DFT results

## ZnSiO₃ (No. 12), (001) surface plane, 11.0 Å film
WC results
electron affinity (EA): 4.65 eV

## In2GaP3 (Imm2), neutral Ga-on-P antisite (next to 2 Ga and 2 In), 30-atom cell
DFT (r2SCAN) results
average outward displacement of the defect's nearest neighbors: 0.060 Å
maximum host-atom displacement: 0.122 Å

## Ru2IrAg (Pmmm)
PET-OMAD-S (machine-learned potential) results
mean atomic volume: 14.3 Å³/atom

## AgSe (No. 216)
DFT (r2SCAN) results
average DOS within approximately ±0.4 eV of the Fermi level: 0.779 states/eV per atom

## Si₂CGe (No. 160)
DFT (PBE) results
average DOS within approximately ±0.2 eV of the Fermi level: 0.097 states/eV per atom

## Ag4CaCdN2I2 (I4/mmm)
PET-OMAD-S (machine-learned potential) results
Voigt–Reuss–Hill shear modulus: 21.65 GPa
polycrystalline Young's modulus (Hill): 59.36 GPa
frequency of the highest optical mode at Γ in the computed cell: 427.5 1/cm

## rhombohedral SbI₃ (No. 148), two-dimensional (2D) nanosheet, 1 layer
r²SCAN+D3(BJ) results
me*: 0.43 m0

## WMoS₂Se₂ (No. 156), neutral Mo vacancy (VMo) (next to 6 Se), 36-atom cell, from the pure elements
r²SCAN+rVV10 results
E_form: 5.72 eV

## Bi₂Sb₄Se₃Te₆ (No. 12), two-dimensional (2D) nanosheet, 1 layer
DFT (r2SCAN) results
me*: 0.12 m0

## Ru (Fm-3m), (001) surface, 15.1 Å film
DFT (PBEsol) results
WF: 5.02 eV
experiment: Ru (P63/mmc): work function = 5.52 eV ((001) face)

## TaS₂ (No. 166), two-dimensional (2D) nanosheet, 1 layer
vdW-DF2 results
average DOS within approximately ±0.2 eV of the Fermi level: 0.529 states/eV per atom

## Y₄AsO₄Cl (No. 10), neutral Y vacancy (VY) (site 2 of 2), 30-atom cell, from the pure elements
DFT (PBE) results
E_form: 5.88 eV